Simulation summary

Q: What does r2SCAN with hybrid band edges give for a-Nd0.6B0.4O1.09N0.27/GaN (remark: a learned potential made the glass; this method failed a lab check: barrier for electrons; 4f levels left out)?
A: The conduction-edge offset (Nd0.6B0.4O1.09N0.27 minus GaN) is 1.851 eV.

Q: What does r2SCAN with HSE06 band edges give for the ZrIr2/6H-SiC(0001) interface (remark: this method failed its lab check)?
A: The Schottky barrier Φn is 1.43 eV and the Schottky barrier Φp is 1.48 eV.

Q: What does r2SCAN+rVV10 with HSE06 band edges give for 1L-SnS2 on a VTe2 electrode (remark: this method failed a lab check: a barrier's change between two contacts, against spectra)?
A: The Schottky barrier Φn is 0.258 eV and the Schottky barrier Φp is 2.205 eV.

Q: What does r2SCAN with HSE06 band edges give for the RuSb/6H-SiC(0001) interface (remark: this method failed its lab check)?
A: The Schottky barrier Φn is 0.64 eV and the Schottky barrier Φp is 2.26 eV.

Q: What does r2SCAN+rVV10 with HSE06 band edges give for Te(10-10) covered by ErMg(110) (remark: this method failed a lab check: a barrier's change between two metals on one substrate; 4f levels left out)?
A: The Schottky barrier Φn is 0.45 eV and the Schottky barrier Φp is -0.04 eV.

Q: What does r2SCAN+rVV10 with HSE06 band edges give for 1L-MoSe2 on a NiTe2 electrode (remark: this method failed a lab check: a barrier's change between two contacts, against spectra)?
A: The Schottky barrier Φn is 0.807 eV and the Schottky barrier Φp is 0.998 eV.

Task: estimate the r2SCAN with HSE06 band edges result for the TiN/InAs(100) interface (remark: this method failed a lab check: a barrier's change between two contacts on one III–V crystal; this method failed a lab check: a barrier's change between two nitrides or other such compounds on Si or Ge).
Answer: Schottky barrier Φn -0.48 eV and Schottky barrier Φp 0.73 eV

Task: estimate the r2SCAN+rVV10 with HSE06 band edges result for CuSbS2(001) covered by NbSe3(10-1) (remark: this method failed a lab check: a barrier's change between two metals on one substrate).
Answer: Schottky barrier Φn 0.78 eV and Schottky barrier Φp 0.86 eV

Q: What does r2SCAN+rVV10 with HSE06 band edges give for CaPtO3(110) covered by Ag(110) (remark: this method failed a lab check: a barrier's change between two metals on one substrate)?
A: The Schottky barrier Φn is 2.17 eV and the Schottky barrier Φp is 0.94 eV.

Q: What does r2SCAN with HSE06 band edges give for Rh2Si on AlP(110) (remark: this method failed a lab check: a barrier's change between two contacts on one III–V crystal; this method failed a lab check: a barrier's change between two nitrides or other such compounds on Si or Ge)?
A: The Schottky barrier Φn is 0.77 eV and the Schottky barrier Φp is 1.48 eV.

Q: What does r2SCAN with HSE06 band edges give for the Ti5Si3/Si(100) interface, with interfacial Ge (remark: this method failed its lab check)?
A: The Schottky barrier Φn is 0.28 eV and the Schottky barrier Φp is 0.84 eV.

Task: estimate the r2SCAN+rVV10 with HSE06 band edges result for BaSrTi2O6(100) [perovskite (110)] covered by Ti2GaN(0001) (remark: this method failed a lab check: a barrier's change between two metals on one substrate).
Answer: Schottky barrier Φn 0.03 eV and Schottky barrier Φp 3.27 eV

Task: estimate the HSE06 result for Bi substituting for Si at the type-B CoSi2(111)/Si(111) interface (1.95×10¹⁴ atoms/cm²) (remark: an idealized interface; the same calculation in r2SCAN failed its lab check).
Answer: n-type Schottky barrier height 0.37 eV and hole Schottky barrier height 0.79 eV

Task: estimate the r2SCAN with HSE06 band edges result for the InP3/ZnS(110) interface (remark: this method failed its lab check).
Answer: Schottky barrier Φn 1.62 eV and Schottky barrier Φp 1.74 eV

Task: estimate the r2SCAN with hybrid band edges result for a-Ta0.9La0.1O1.46N0.63/GaN (remark: a learned potential made the glass; this method failed a lab check: barrier for electrons).
Answer: conduction-edge offset (Ta0.9La0.1O1.46N0.63 minus GaN) 0.659 eV

Task: estimate the r2SCAN+rVV10 with HSE06 band edges result for YPO4(100) covered by ZrTe2(0001) (remark: this method failed a lab check: a barrier's change between two metals on one substrate).
Answer: Schottky barrier Φn 4.09 eV and Schottky barrier Φp 3.78 eV

Task: estimate the r2SCAN+rVV10 with HSE06 band edges result for Fm-3m Au(111) on Fd-3m La2Hf2O7(110) (remark: this method failed a lab check: a barrier's change between two metals on one substrate).
Answer: Schottky barrier Φn 3.10 eV and Schottky barrier Φp 2.81 eV

Q: What does r2SCAN with hybrid band edges give for amorphous Si0.6Sc0.4O1.8 on GaN (remark: a learned potential made the glass; this method failed a lab check: barrier for electrons)?
A: The conduction-edge offset (Si0.6Sc0.4O1.8 minus GaN) is 3.223 eV.

Task: estimate the r2SCAN with HSE06 band edges result for the LaPt2/Ga2AsP(001) interface (remark: this method failed its lab check).
Answer: Schottky barrier Φn 0.71 eV and Schottky barrier Φp 1.10 eV

Task: estimate the r2SCAN with HSE06 band edges result for the ScIr2/c-BN(001) interface (remark: this method failed its lab check).
Answer: Schottky barrier Φn 3.89 eV and Schottky barrier Φp 1.89 eV

Q: What does r2SCAN+rVV10 with HSE06 band edges give for C2/m NbTe2(10-1) on Fd-3m La2Hf2O7(110) (remark: this method failed a lab check: a barrier's change between two metals on one substrate)?
A: The Schottky barrier Φn is 2.97 eV and the Schottky barrier Φp is 2.93 eV.

Q: What does r2SCAN with HSE06 band edges give for the ScNi2/Si(100) interface (remark: this method failed its lab check)?
A: The Schottky barrier Φn is 0.31 eV and the Schottky barrier Φp is 0.81 eV.

Task: estimate the r2SCAN with HSE06 band edges result for the Lu/3C-SiC(110) interface (remark: this method failed its lab check).
Answer: Schottky barrier Φn 0.90 eV and Schottky barrier Φp 1.32 eV

Task: estimate the r2SCAN with hybrid band edges result for amorphous Ga2Hf2O7 on Si3Ge (remark: a learned potential made the glass; this method failed its lab check).
Answer: conduction-edge offset (Ga2Hf2O7 minus Si3Ge) 1.142 eV and valence-edge offset (barrier for holes from Si3Ge into Ga2Hf2O7) 3.539 eV